Ba1 Ca1 Hg1 P2 [No. 1], P1 order with 64% unlike pairs
functional: LC-ωPBE
remark: doubtful: it includes the strain energy of another functional's geometry
ΔE relative to the Cmc21 configuration: 89.48 meV atom⁻¹

In1 Sb1 Te3 [No. 35]
functional: PET-MAD-S 1.6 (machine-learned potential)
remark: doubtful: it includes the strain energy of another functional's geometry
ΔE relative to the Cmc21 configuration: 4.886 meV atom⁻¹

Br3 Na1 Sn1 [No. 1], Cm order with 57% unlike pairs
functional: PET-MAD-S 1.6 (machine-learned potential)
remark: doubtful: it includes the strain energy of another functional's geometry
ΔE relative to the Cmc21 configuration: 2.048 meV atom⁻¹